Calculated properties

Compound; Space group; Theory; Result
Ba3SnS5; I4/mcm; r2SCAN+rVV10; bulk modulus K 41 GPa
weberite-type Ag2MgCrF7; Imma; r2SCAN+U; magnetization M 0.00 μ_B/atom
CsAgSnCl6; P312, No. 149; r2SCAN+rVV10; "electric field gradient Vzz at Sn -0.34 ×10²¹ V/m²; (Vxx − Vyy)/Vzz at the Sn site 0.00; electric field gradient Vzz at Cl 16.5 ×10²¹ V/m²; (Vxx − Vyy)/Vzz at the Cl site 0.35; Cl quadrupolar coupling magnitude 32.7 MHz; Cl NQR frequency ν_NQR (highest line) 16.7 MHz"
BaCa2Si6; Immm; r2SCAN; "absorptive part of the interband relative permittivity at 0.5 eV 37; absorptive part of the interband relative permittivity at 0.75 eV 21; absorptive part of the interband relative permittivity at 1 eV 18; absorptive part of the interband relative permittivity at 1.25 eV 17; absorptive part of the interband relative permittivity at 1.5 eV 19; absorptive part of the interband relative permittivity at 2 eV 14"